DFT results

r²SCAN run on LiCa3Ni [P21/m] finished: total magnetic moment per atom = 0.00 μB per atom
r²SCAN run on CaRu₂C₂ [C2/m] finished: formation energy from the elements = 0.36 eV atom⁻¹
r2SCAN+rVV10 run on (010)-oriented MgHg₂Te₃ surface [Imm2] finished: valence band maximum below the vacuum level = 5.54 eV
an optimally tuned hybrid (PBE-based, with a spin-orbit correction) run on Zn₅Se₄S [I4̄] finished: theoretical band gap indirectness (E_dir − E_g) from the optimally tuned hybrid = 0.00 eV
G0W0 with spin-orbit coupling run on MgGa₂SiN₄ [Pmn2₁] finished: theoretical energy band gap = 4.98 eV
r2SCAN with the coupling to phonons run on Mo2BeB [Amm2] finished: electronic heat capacity coefficient γ_el (r2SCAN functional) = 6.01 mJ/(mol K²)
r²SCAN run on (21̄1̄1)-oriented Hf₆CN₂ surface [P3̄1m] finished: surface formation energy = 1.87 J m-2
r2SCAN+rVV10 run on As₄Te₃ [R3̄m] finished: formation energy from the elements = 0.04 eV atom⁻¹
Meep, on r2SCAN+rVV10 with the gap of HSE06 run on Y₃Au₃Sb₄ [I4̄3d] finished: extinction ratio of the wire-grid polariser at a wavelength of 365 nm = 38.2 dB, TM transmittance of the wire-grid polarizer at 365 nm = 65 %
r2SCAN+rVV10 run on CaAl₂S₄ [R3̄m] finished: atomic volume = 22.2 Å³ per atom
r2SCAN, for the best-conducting or the mean polarisation run on anti-NiAs-type NbN (remark: above a zero of ε1 at 0.91 eV that is too damped to count) finished: energy of the first plasmon for the polarisation of highest conductivity or averaged over polarisations = 12.36 eV
AMSET without the carriers' screening of phonons (r2SCAN's bands fitted to HSE06's, with spin-orbit coupling) run on chalcopyrite LiInSe₂ [I4̄2d] finished: relative contribution of polar optical phonons to electron scattering in the pure crystal at 600 K = 98 %, AMSET n-type PF_best/PF_worst at 600 K and the optimal doping for the best axis = 1.2, peak n-type thermoelectric power factor S²σ at 600 K along the most favorable axis, from AMSET = 3.2 μW/(cm K²), electrical conductivity at an electron concentration of 10¹⁹ cm⁻³ and 600 K (AMSET) = 57 S/cm, AMSET-calculated mobility at 600 K for an electron concentration of 10¹⁹ cm⁻³ = 36 cm²/Vs